With r2SCAN with half a core hole, we obtain for an O atom (neighbours Ga at 1.82 Å (which has 4 O), Ga at 1.83 Å (4 O), Ga at 2.18 Å (5 O); 2.43 Å from the defect) at an O vacancy (charge +2; the missing O was bonded to 3 Ga; nearest metals Ga at 1.9 Å, Ga at 2.1 Å, Ga at 2.4 Å, Ga at 3.5 Å and Ga at 3.5 Å) in a-Ga<sub>2</sub>O<sub>3</sub> (broadened by 1 eV, energy scale aligned to the experimental peak of ZnO) (remark: not checked against measurements; a learned potential made the glass) a cross section at the 1st of 2 maxima in the O K-edge NEXAFS spectrum of 1.22 Mb and an O K-edge XAS intensity at the top of peak 2 of 2 (as a cross section) of 1.02 Mb.
With LAK with a full core hole on r2SCAN geometries, we obtain for an O atom (neighbours Zn at 1.91 Å (which has 4 O), Zn at 2.01 Å (4 O), In at 2.30 Å (6 O)) in indium zinc oxide (amorphous, 2 In per 1 Zn) (sample 5, generated by quenching, no defect introduced, smeared by 1 eV, energy axis anchored to the peak position measured for ZnO) (remark: not checked against measurements; a learned potential made the glass) a cross section at the 1st of 4 maxima in the O K-edge NEXAFS spectrum of 1.07 Mb, an O K-edge XAS intensity at the top of peak 2 of 4 (as a cross section) of 0.70 Mb, an oxygen K-edge X-ray absorption cross section at peak 3 of 4 of 0.52 Mb and a cross section at the 4th of 4 maxima in the O K-edge XANES of 0.38 Mb.
Calculations on an O atom (neighbours Ga at 1.83 Å (which has 4 O), Zn at 1.98 Å (4 O), In at 2.08 Å (5 O)) in amorphous InGaZnO4 (cooled at 270 K/ps) (defect-free, quenched sample 8, rearranged to a lower form, 1 eV broadening, energy scale calibrated to ZnO's measured peak) with r2SCAN with a full core hole (remark: not checked against measurements; a learned potential made the glass) yield a cross section at the 1st of 3 maxima in the O K-edge NEXAFS spectrum of 1.27 Mb, an O K-edge XAS intensity at the top of peak 2 of 3 (as a cross section) of 0.65 Mb and an oxygen K-edge X-ray absorption cross section at peak 3 of 3 of 0.56 Mb.
With r2SCAN with half a core hole, we obtain for an O atom (neighbours Ga at 1.86 Å (which has 4 O), Ga at 1.96 Å (3 O), In at 2.14 Å (6 O); 2.28 Å from the defect) at an O vacancy (charge 0; the missing O was bonded to 3 Ga; nearest metals Ga at 1.2 Å, Ga at 1.7 Å, Ga at 3.0 Å, Zn at 3.1 Å and Ga at 3.5 Å) in amorphous In-Ga-Zn oxide (In:Ga:Zn = 1:4:1) (1 eV broadening, energy scale calibrated to ZnO's measured peak) (remark: not checked against measurements; a learned potential made the glass) a cross section at the 1st of 3 maxima in the O K-edge NEXAFS spectrum of 1.31 Mb, an O K-edge XAS intensity at the top of peak 2 of 3 (as a cross section) of 1.00 Mb and an oxygen K-edge X-ray absorption cross section at peak 3 of 3 of 0.52 Mb.
With r2SCAN with half a core hole, we obtain for an O atom (neighbours Zn at 1.86 Å (which has 4 O), Zn at 1.89 Å (4 O), Zn at 1.89 Å (4 O)) in amorphous In-Ga-Zn oxide (In:Ga:Zn = 1:3:6) (defect-free, quenched sample 7, 1 eV broadening, energy scale calibrated to ZnO's measured peak) (remark: not checked against measurements; a learned potential made the glass) a cross section at the 1st of 5 maxima in the O K-edge NEXAFS spectrum of 0.72 Mb, an O K-edge XAS intensity at the top of peak 2 of 5 (as a cross section) of 1.08 Mb, an oxygen K-edge X-ray absorption cross section at peak 3 of 5 of 1.01 Mb, a cross section at the 4th of 5 maxima in the O K-edge XANES of 0.64 Mb and a cross section at the 5th of 5 maxima in the O K-edge XANES of 0.52 Mb.
With LAK with a full core hole on r2SCAN geometries, we obtain for an O atom (neighbours Zn at 1.92 Å (which has 4 O), Ga at 1.99 Å (5 O), Ga at 2.09 Å (6 O), In at 2.18 Å (6 O)) in non-crystalline In–Ga–Zn oxide with [In]:[Ga]:[Zn] = 1:2:1 (sample 8, generated by quenching, no defect introduced, smeared by 1 eV, energy axis anchored to the peak position measured for ZnO) (remark: not checked against measurements; a learned potential made the glass) a cross section at the 1st of 2 maxima in the O K-edge NEXAFS spectrum of 1.08 Mb and an O K-edge XAS intensity at the top of peak 2 of 2 (as a cross section) of 0.76 Mb.
With LAK with a full core hole on r2SCAN geometries, we obtain for an O atom (neighbours Zn at 2.02 Å (which has 4 O), Zn at 2.06 Å (4 O), Zn at 2.07 Å (4 O), Zn at 2.11 Å (4 O), Zn at 2.16 Å (5 O)) in amorphous In-Zn oxide (In:Zn = 1:5) (defect-free, quenched sample 5, 1 eV broadening, energy scale calibrated to ZnO's measured peak) (remark: not checked against measurements; a learned potential made the glass) a cross section at the 1st of 2 maxima in the O K-edge NEXAFS spectrum of 1.33 Mb and an O K-edge XAS intensity at the top of peak 2 of 2 (as a cross section) of 0.39 Mb.
With LAK with a full core hole on r2SCAN geometries, we obtain for an O atom (neighbours Ga at 1.85 Å (which has 4 O), Ga at 1.87 Å (4 O), Zn at 2.00 Å (3 O), Zn at 2.43 Å (4 O); 3.48 Å from the defect) at an O vacancy (charge 0; the missing O was bonded to 2 Ga and 1 Zn; nearest metals Ga at 1.4 Å, Zn at 1.8 Å, Ga at 2.1 Å, Ga at 3.3 Å and Zn at 3.3 Å) in gallium zinc oxide (amorphous, 1 Ga per 1 Zn) (broadened by 1 eV, energy scale aligned to the experimental peak of ZnO) (remark: not checked against measurements; a learned potential made the glass) a peak photoabsorption cross section in the single-peaked O K-edge spectrum of 1.17 Mb.
Calculations on an O atom (of a hydroxyl; neighbours Zn at 1.98 Å (which has 4 O), Zn at 2.12 Å (5 O), In at 2.21 Å (6 O); H at 1.026 Å; 1.03 Å from the defect) at interstitial H (charge +1; as a hydroxyl; nearest metals Zn at 2.5 Å, Zn at 2.5 Å, In at 2.7 Å, In at 2.7 Å and In at 2.8 Å) in amorphous In-Zn oxide (In:Zn = 5:1) (1 eV broadening, energy scale calibrated to ZnO's measured peak) with r2SCAN with a full core hole (remark: not checked against measurements; a learned potential made the glass) yield a cross section at the 1st of 2 maxima in the O K-edge NEXAFS spectrum of 0.92 Mb and an O K-edge XAS intensity at the top of peak 2 of 2 (as a cross section) of 1.30 Mb.
Calculations on an O atom (neighbours Ga at 1.85 Å (which has 4 O), In at 2.08 Å (6 O), In at 2.14 Å (5 O), In at 2.59 Å (5 O)) in non-crystalline In–Ga–Zn oxide with [In]:[Ga]:[Zn] = 3:1:1 (sample 8, generated by quenching, no defect introduced, smeared by 1 eV, energy axis anchored to the peak position measured for ZnO) with r2SCAN with a full core hole (remark: not checked against measurements; a learned potential made the glass) yield a cross section at the 1st of 2 maxima in the O K-edge NEXAFS spectrum of 1.18 Mb and an O K-edge XAS intensity at the top of peak 2 of 2 (as a cross section) of 0.89 Mb.
With LAK with a full core hole on r2SCAN geometries, we obtain for an O atom (neighbours Ga at 1.85 Å (which has 4 O), Zn at 1.97 Å (4 O), Zn at 2.02 Å (4 O), Zn at 2.12 Å (5 O)) in gallium zinc oxide (amorphous, 1 Ga per 2 Zn) (sample 6, generated by quenching, no defect introduced, smeared by 1 eV, energy axis anchored to the peak position measured for ZnO) (remark: not checked against measurements; a learned potential made the glass) a cross section at the 1st of 3 maxima in the O K-edge NEXAFS spectrum of 0.94 Mb, an O K-edge XAS intensity at the top of peak 2 of 3 (as a cross section) of 0.77 Mb and an oxygen K-edge X-ray absorption cross section at peak 3 of 3 of 0.69 Mb.
With r2SCAN with a full core hole, we obtain for an O atom (neighbours Ga at 1.79 Å (which has 4 O), Zn at 1.90 Å (4 O), Ga at 1.96 Å (5 O)) in gallium zinc oxide (amorphous, 2 Ga per 1 Zn) (sample 1, generated by quenching, no defect introduced, smeared by 1 eV, energy axis anchored to the peak position measured for ZnO) (remark: not checked against measurements; a learned potential made the glass) a cross section at the 1st of 4 maxima in the O K-edge NEXAFS spectrum of 1.04 Mb, an O K-edge XAS intensity at the top of peak 2 of 4 (as a cross section) of 0.78 Mb, an oxygen K-edge X-ray absorption cross section at peak 3 of 4 of 0.85 Mb and a cross section at the 4th of 4 maxima in the O K-edge XANES of 0.62 Mb.